First-principles data

TASK on r2SCAN geometries run on C (carbon) [Fd-3m], three-layer twin on (111), for the pair of interfaces, repeat distance 49 Å (remark: not checked against measurements) finished: calculated E_g without the fault = 4.326 eV
HSE06 on r2SCAN geometries run on SiC (silicon carbide) [F-43m], antiphase domain boundary on (110), one fault every 30 Å, translated parallel to the plane from the ideal position, stretched 3% perpendicular to it at constant stress, mechanical work included (remark: not checked against measurements) finished: calculated E_g without the fault = 2.026 eV
TASK on r2SCAN geometries run on InSb (indium antimonide) [F-43m], shifted (110) antiphase boundary, rigidly shifted along the boundary plane from the ideal structure, periodicity 30 Å (remark: not checked against measurements) finished: calculated E_g without the fault = 0.391 eV
TASK on r2SCAN geometries run on ZnO (zinc oxide) [P6_3mc], IDB* configuration of the (10-10) inversion domain boundary, ε_∥ = −2% (biaxial, in-plane, tension positive), repeat distance 32 Å (remark: not checked against measurements) finished: calculated E_g without the fault = 2.227 eV
r²SCAN run on AlN (aluminum nitride) [P6_3mc], I_2 stacking fault on (0001), 2% biaxial tensile strain in the plane, periodic repeat of 49 Å (remark: not checked against measurements) finished: calculated E_g without the fault = 4.481 eV
r²SCAN run on GaSb [F-43m], twin lamella three spacings thick on (111), both faces together, repeated every 53 Å (remark: not checked against measurements) finished: calculated E_g without the fault = 0.420 eV
HSE06 on r2SCAN geometries run on InP (indium phosphide) [F-43m], coherent twin interface on the (111) plane, rotational twin, 3% out-of-plane tensile strain, constant-stress energetics (work against the stress included), periodic array with 35 Å spacing (remark: not checked against measurements) finished: calculated E_g without the fault = 1.088 eV
HSE06 on r2SCAN geometries run on GaN [P63mc], I2 stacking fault on (0001), repeated every 52 Å finished: calculated E_g without the fault = 3.214 eV
HSE06 on r2SCAN geometries run on InAs [F-43m], coherent twin boundary on (111), a rotation twin, repeated every 36 Å (remark: not checked against measurements) finished: calculated E_g without the fault = 0.345 eV
HSE06 on r2SCAN geometries run on Si [Fd-3m], coherent twin boundary on (111), under 3% tensile strain along the plane's normal, counting the work against that constant stress, repeated every 36 Å (remark: not checked against measurements) finished: calculated E_g without the fault = 1.081 eV
TASK on r2SCAN geometries run on CdTe (cadmium telluride) [F-43m], antiphase domain boundary on (110), laterally shifted from the ideal geometry, under 2% biaxial tension in the fault plane, 30 Å between periodic faults (remark: not checked against measurements) finished: calculated E_g without the fault = 1.778 eV
HSE06 on r2SCAN geometries run on Ge [Fd-3m], intrinsic stacking fault on (111), under 2% compressive biaxial strain in the plane, repeated every 46 Å (remark: not checked against measurements) finished: calculated E_g without the fault = 0.692 eV
r²SCAN run on AlAs (aluminum arsenide) [F-43m], coherent twin interface on the (111) plane, rotational twin, 3% compressive strain normal to the plane, including the work against the corresponding constant stress, periodic images 35 Å apart (remark: not checked against measurements) finished: calculated E_g without the fault = 1.556 eV
r²SCAN run on GaAs [F-43m], intrinsic stacking fault on (111), under 3% compressive strain along the plane's normal, counting the work against that constant stress, repeated every 44 Å (remark: not checked against measurements) finished: calculated E_g without the fault = 0.970 eV
TASK on r2SCAN geometries run on AlSb (aluminum antimonide) [F-43m], antiphase domain boundary on (110), 2% biaxial tensile strain in the plane, periodic repeat of 30 Å (remark: not checked against measurements) finished: calculated E_g without the fault = 2.008 eV
HSE06 on r2SCAN geometries run on CdSe [P63mc], prismatic stacking fault on (11-20), with a shift of 1/2[1-101], repeated every 31 Å (remark: not checked against measurements) finished: calculated E_g without the fault = 1.544 eV